DFT results

YZrRe2Os2(001) surface (Cmc2_1, orthorhombic) by r2SCAN => specific surface energy 2.54 J m⁻²
Mg22SnTe24 (Pmm2), interstitial Ag by r2SCAN => volume occupied by a single inserted Ag atom 19.8 Å3, change in total magnetic moment of the cell on adding one Ag atom 0.00 μB
CaYCuHgO4 (P2/m, monoclinic) by HSE06 => theoretical E_g 2.92 eV
Cs5AuSe2 (I4/mcm, tetragonal) by r²SCAN+rVV10 => magnetization M 0.00 μB/atom
Ba2Pa2O7 (Fd-3m, cubic) by r2SCAN => mean atomic volume 17.8 Å³ per atom
pyrochlore Lu2Pt2O7 by r2SCAN => bulk modulus 221 GPa
V3O(40-1) surface (C2/m, monoclinic) by r2SCAN => specific surface energy 2.52 J m⁻²
Zr4O3 (R-3m, rhombohedral) by r2SCAN => mean atomic volume 15.7 Å³ per atom
Mg5RhPd5Pb (P4/mmm, tetragonal) by r2SCAN => bulk modulus 105 GPa
CdIn30TcSe40S8 (P1, triclinic) by r²SCAN+rVV10 => volumetric mass density 5.87 g/cm³
Al7Sb5Te3 (R3m, rhombohedral) by r²SCAN+rVV10 => volumetric mass density 4.36 g/cm³, formation energy with respect to competing phases 17 meV/atom, energy of cohesion 3.50 eV/atom
Zr3Ni5Pd4 (C2/m) by r2SCAN => formation energy -0.57 eV/atom
Hf5Zr15O37S (P1) by r²SCANh => theoretical min. direct gap 2.13 eV, volumetric mass density 6.71 g/cm³, formation energy with respect to competing phases 94 meV/atom
KSiTe2 (P-42_1c, tetragonal) by PBEsol => bulk modulus 6 GPa
InSbO4 (I41md), (110) surface by r2SCAN => specific surface energy 1.19 J m⁻²
LiPtSb2 (P-3m1), interstitial H by r2SCAN => binding energy of a single interstitial H atom -0.72 eV, volume occupied by a single inserted H atom 6.7 Å3, change in total magnetic moment of the cell on adding one H atom 0.00 μB
Mn2Fe3GeSi2 (Cmcm, orthorhombic) by r2SCAN => mean atomic volume 12.3 Å³ per atom
Mn3O (P4/nmm, tetragonal) by r2SCAN => theoretical E_g 0.00 eV
NH4Cd2F5 (Pnma, orthorhombic) by r2SCAN => formation energy -1.69 eV/atom
Li4TiSe4 (Pnma, orthorhombic) by the study of doping limits (r²SCAN+rVV10, against HSE06's band edges) => E_pin(p-type) − E_VBM 0.93 eV, n-type pinning energy below the CBM 0.94 eV, minimum of the electron and hole doping limits 0.93 eV
Zr7Ni2As8(001) surface (Pm, monoclinic), nonmagnetic calculation by r2SCAN => specific surface energy 1.09 J m⁻²
ZnGaGeN3(010) surface (Cc, monoclinic) by r²SCAN+rVV10 => ionization potential (IP) 5.91 eV
Ga3Al2O6(AsO4) (R-3) by r²SCAN+rVV10 => formation energy -2.29 eV/atom
arsenopyrite-type RhSb2(100) surface by r²SCAN+rVV10 => specific surface energy 1.15 J m⁻²